Computed values

With r²SCAN+rVV10, we obtain for BaPdBi (space group P6$_3$/mmc, no. 194) an elastic modulus c$_{11}$ of 92.7 GPa, an elastic modulus c$_{12}$ of 66.9 GPa, an elastic modulus c$_{13}$ of 29.0 GPa, an elastic modulus c$_{33}$ of 58.3 GPa and an elastic modulus c$_{44}$ of 21.2 GPa.

Calculations on HfTi$_4$Nb$_2$ (space group R-3m, no. 166) with r²SCAN yield an EFG V$_{zz}$ (Hf) of -12.6 ×10²¹ V/m², an electric field gradient asymmetry η at the hafnium nucleus of 0.00, a modulus of the hafnium nuclear quadrupole coupling e²Qq/h of 1024 MHz, a maximum hafnium nuclear quadrupole resonance (NQR) frequency of 219 MHz, an EFG V$_{zz}$ (Nb) of -0.09 ×10²¹ V/m² and an electric field gradient asymmetry η at the niobium nucleus of 0.00.

Calculations on C$_{10}$H$_{10}$AgF$_6$N$_4$PS (space group P2$_1$2$_1$2, no. 18) with r²SCAN+rVV10 yield a modulus of the sulfur nuclear quadrupole coupling e²Qq/h of 48.0 MHz and a maximum sulfur nuclear quadrupole resonance (NQR) frequency of 25.3 MHz.

With r²SCAN+rVV10, we obtain for In$_2$ZrBr$_6$ (space group P4/mnc, no. 128) an EFG V$_{zz}$ (In) of 3.50 ×10²¹ V/m², an electric field gradient asymmetry η at the indium nucleus of 0.60, a modulus of the indium nuclear quadrupole coupling e²Qq/h of 65.3 MHz, a maximum indium nuclear quadrupole resonance (NQR) frequency of 10.6 MHz, an EFG V$_{zz}$ (Zr) of 1.46 ×10²¹ V/m² and an electric field gradient asymmetry η at the zirconium nucleus of 0.00.